Computed values

With r2SCAN+rVV10, we obtain for a wurtzite-type Al$_{0.67}$Sc$_{0.33}$N(0001) capacitor with Ti-terminated TiN(111) electrodes at zero bias (8 cation planes thick, ordered alloy with zigzag chains of the rarer cation, rock-salt TiN strained to fit the film, abrupt single-domain model, polarized from bottom to top, with one added N atom in the bottom electrode, one per 55 Å², neutral cell, planes counted from the interface that the polarization points away from) (remark: not checked against measurements; the electrode is strained by up to 5.6%; an electrode reconstructed; the added atom left the layer that it was put in) an average atoms-in-molecules (AIM) charge per cation in cation layer 1 of 2.15 e, an average atoms-in-molecules (AIM) charge per cation in cation layer 2 of 2.23 e, an average atoms-in-molecules (AIM) charge per cation in cation layer 3 of 2.23 e, an average atoms-in-molecules (AIM) charge per cation in cation layer 4 of 2.23 e, an average atoms-in-molecules (AIM) charge per cation in cation layer 5 of 2.23 e and an average atoms-in-molecules (AIM) charge per cation in cation layer 6 of 2.23 e.
With r2SCAN+rVV10, we obtain for a polar orthorhombic Hf$_{0.5}$Zr$_{0.5}$O$_2$(111) thin film (space group Pca2_1) with platinum (111) top and bottom electrodes shorted together (6 cation planes thick, ordered alloy, fcc Pt strained to fit the film, abrupt single-domain model, polarization counted from cubic fluorite, polarized from bottom to top, with one O vacancy just above cation plane 5 from the bottom (by its place in the cubic fluorite), on a site that is threefold in the bulk, one per 45 Å², neutral cell, planes counted from the interface that the polarization points away from) (remark: not checked against measurements; an electrode reconstructed; the vacancy moved to another sort of site, and these values are for that one) an average atoms-in-molecules (AIM) charge per cation in cation layer 1 of 2.62 e, an average atoms-in-molecules (AIM) charge per cation in cation layer 2 of 2.67 e, an average atoms-in-molecules (AIM) charge per cation in cation layer 3 of 2.67 e, an average atoms-in-molecules (AIM) charge per cation in cation layer 4 of 2.67 e, an average atoms-in-molecules (AIM) charge per cation in cation layer 5 of 2.67 e and an average atoms-in-molecules (AIM) charge per cation in cation layer 6 of 2.51 e.
Calculations on (001)-oriented polar orthorhombic Hf$_{0.5}$Zr$_{0.5}$O$_2$ (space group Pca2_1) between short-circuited oxygen-terminated RuO$_2$(100) electrodes (8 cation planes thick, ordered alloy, rutile RuO2 strained to fit the film, abrupt single-domain model, polarization counted from cubic fluorite, with 1/2 O added and 1/2 H added for each outermost cation at its top interface, polarized away from the top interface, planes counted from the interface that the polarization points away from) with r2SCAN+rVV10 (remark: not checked against measurements; the film became distorted at an interface) yield an average atoms-in-molecules (AIM) charge per cation in cation layer 1 of 2.65 e, an average atoms-in-molecules (AIM) charge per cation in cation layer 2 of 2.68 e, an average atoms-in-molecules (AIM) charge per cation in cation layer 3 of 2.67 e, an average atoms-in-molecules (AIM) charge per cation in cation layer 4 of 2.67 e, an average atoms-in-molecules (AIM) charge per cation in cation layer 5 of 2.67 e and an average atoms-in-molecules (AIM) charge per cation in cation layer 6 of 2.67 e.
Calculations on a shorted capacitor of polar (Pca21) Hf0.5Zr0.5O2 (001) between Si-ended CoSi2(001) electrodes (8 cation planes thick, ordered alloy, fluorite-type CoSi2 strained to fit the film, abrupt single-domain model, polarization counted from cubic fluorite, with 1 O added for each outermost cation at its top interface, polarized away from the top interface, planes counted from the interface that the polarization points away from) with r2SCAN+rVV10 (remark: not checked against measurements; the electrode is strained by up to 5.1%) yield an average atoms-in-molecules (AIM) charge per cation in cation layer 1 of 2.67 e, an average atoms-in-molecules (AIM) charge per cation in cation layer 2 of 2.67 e, an average atoms-in-molecules (AIM) charge per cation in cation layer 3 of 2.67 e, an average atoms-in-molecules (AIM) charge per cation in cation layer 4 of 2.67 e, an average atoms-in-molecules (AIM) charge per cation in cation layer 5 of 2.67 e and an average atoms-in-molecules (AIM) charge per cation in cation layer 6 of 2.67 e.
Calculations on the Fe(001)/P4mm-PbTiO$_3$(001)/Fe(001) junction in short circuit (17 cation planes thick, ending in TiO2, bcc Fe strained to fit the film, abrupt single-domain model, planes counted from the interface that the polarization points away from) with r2SCAN+rVV10 (remark: not checked against measurements) yield an average atoms-in-molecules (AIM) charge per cation in cation layer 1 of 2.20 e, an average atoms-in-molecules (AIM) charge per cation in cation layer 2 of 1.43 e, an average atoms-in-molecules (AIM) charge per cation in cation layer 3 of 2.29 e, an average atoms-in-molecules (AIM) charge per cation in cation layer 4 of 1.43 e, an average atoms-in-molecules (AIM) charge per cation in cation layer 5 of 2.29 e and an average atoms-in-molecules (AIM) charge per cation in cation layer 6 of 1.43 e.
With r2SCAN+rVV10, we obtain for a short-circuited W(110)/HfO$_2$(001)/W(110) capacitor with a polar Pca2_1 film (8 cation planes thick, bcc W strained to fit the film, abrupt single-domain model, polarization counted from cubic fluorite, with 1/2 O removed for each outermost cation at its top interface, polarized toward the top interface, planes counted from the interface that the polarization points away from) (remark: not checked against measurements) an average atoms-in-molecules (AIM) charge per cation in cation layer 1 of 2.43 e, an average atoms-in-molecules (AIM) charge per cation in cation layer 2 of 2.66 e, an average atoms-in-molecules (AIM) charge per cation in cation layer 3 of 2.66 e, an average atoms-in-molecules (AIM) charge per cation in cation layer 4 of 2.66 e, an average atoms-in-molecules (AIM) charge per cation in cation layer 5 of 2.66 e and an average atoms-in-molecules (AIM) charge per cation in cation layer 6 of 2.66 e.
With r2SCAN+rVV10, we obtain for a shorted capacitor of polar (Pca21) Hf0.5Zr0.5O2 (001) between Ti-ended TiN(111) electrodes (8 cation planes thick, ordered alloy, rock-salt TiN strained to fit the film, abrupt single-domain model, polarization counted from cubic fluorite, polarized from bottom to top, with one added H atom in the bottom electrode, one per 79 Å², neutral cell, planes counted from the interface that the polarization points away from) (remark: not checked against measurements; the film became distorted at an interface) an average atoms-in-molecules (AIM) charge per cation in cation layer 1 of 2.18 e, an average atoms-in-molecules (AIM) charge per cation in cation layer 2 of 2.67 e, an average atoms-in-molecules (AIM) charge per cation in cation layer 3 of 2.67 e, an average atoms-in-molecules (AIM) charge per cation in cation layer 4 of 2.67 e, an average atoms-in-molecules (AIM) charge per cation in cation layer 5 of 2.67 e and an average atoms-in-molecules (AIM) charge per cation in cation layer 6 of 2.63 e.